DFT (LDA) gives the (0001) surface of hcp Li [P63/mmc] (12.7 Å film) (remark: doubtful: it includes the strain energy of another functional's geometry) a γ_surf of 0.5 J/m2. DFT-PBEsol predicts that a (010)-oriented surface of NbTaCS [Imm2] (7.9 Å film) has a N(E) within ~0.2 eV of EF of 0.602 states/eV per atom. In experiments on MgO (Fm-3m), the electron affinity is 1 eV. DFT-PBEsol gives a (001)-oriented surface of rocksalt MgO (8.4 Å film) an electron affinity of 1.7 eV. As measured, PbSe (Fm-3m) has an electron affinity of 4.2 eV. DFT-r2SCAN gives the (001) surface of rock-salt PbSe [Fm-3m] (12.4 Å film) an electron affinity of 3.3 eV. DFT (LDA) predicts that a 2D slab of InBiMnTe4 [R3m] (2 layers) (remark: doubtful) has a workfunction of 5.2 eV. DFT-r2SCAN gives a (110)-oriented surface of chalcopyrite BeSiAs2 [I-42d] (7.5 Å film) an IP of 5.5 eV. DFT-PBE predicts that a (010)-oriented surface of B2NAs [C2/m] (5.2 Å film) has an IP of 5.2 eV. DFT (LDA) gives the Sn_Sb defect in TiSb2 [I4/mcm] (1 in 16) (remark: doubtful: the average over energy may be far from the value at the Fermi level itself, and can even change the other way) a N(E) within ~0.4 eV of EF of 0.424 states/eV per atom. DFT-PBE gives a (010)-oriented surface of NbTaC2 [C2/m] (9.5 Å film) a workfunction of 3.9 eV. DFT-PBE gives Sc2Ge4TaNbO16 [C2] (remark: doubtful: it includes the strain energy of another functional's geometry) an enthalpy of formation of -2.3 eV atom⁻¹. DFT-PBE predicts that a (010)-oriented surface of FeNi [Cmmm] (16.1 Å film) has a calculated VBM–CBM gap of 0.0 eV. DFT-PBEsol gives MoWSi4 [Cmme] an a-axis lattice constant of 4.519 Å, a unit cell dimension b of 7.815 Å, a lattice constant c of 9.038 Å, a density ρ of 8.159 g/cc, a mean nearest-neighbour (NN) spacing of 2.588 Å and a shortest interatomic distance of 2.579 Å. PET-OMat-S (machine-learned potential) gives PdNiCo10Fe2Mn2 [I4/mmm] a modulus of rigidity (Hill average) of 78.29 GPa, a Hill Young's modulus EH of 190.7 GPa, a highest Γ-point phonon frequency of the simulation cell of 285.8 1/cm, a ΔE_mix vs. P4/mmm MnFeCo5Ni and P4/mmm MnFeCo5Pd of 5.459 meV atom⁻¹, an isotropic Poisson ratio (VRH) of 0.218 and a longitudinal wave speed cL in a polycrystal of 4.931 km/s. r2SCAN+D3(BJ)-ATM predicts that the Li_Zn defect (site 2 of 2) in Al3InZn2O8 [Cm] (1 in 4) has a net spin magnetic moment per cell of 1 Bohr magnetons and a largest on-site spin moment of 0.176 Bohr magnetons. DFT-r2SCAN gives the Ga_Si defect (site 1 of 2) in SnSi4Ge5 [I-4m2] (1 in 12) a substitution energy E_sub of 0.0 eV. DFT (LDA) gives a (100)-oriented surface of C54 TiGe2 (3.7 Å film) (remark: doubtful: it includes the strain energy of another functional's geometry) a γ_surf of 1.7 J/m2.